Simulation summary

FrNbF6 [R-3], (11-20) surface, 12.2 Å film by HSE06 -> calculated minimum vertical band gap 7.462 eV
Y2TeSe [R3m], neutral Te-on-Se antisite, 28-atom cell, from the pure elements by BEEF-vdW (remark: doubtful: it includes the strain energy of another functional's geometry) -> defect formation energy 1.28 eV
Tl2MgSiTe2Se2 [C2, no. 5] by AM05 -> harmonic average of the effective mass of holes over crystal directions 0.449 m₀, alloy formation enthalpy from the I-42m parent compounds MgTl2SiTe4 and MgTl2SiSe4 5.492 meV/atom
Al3NiRhIr [P3m1, no. 156], neutral Rh-site vacancy, 36-atom cell by PBEsol -> N(E) within ~0.4 eV of EF 0.438 states/eV per atom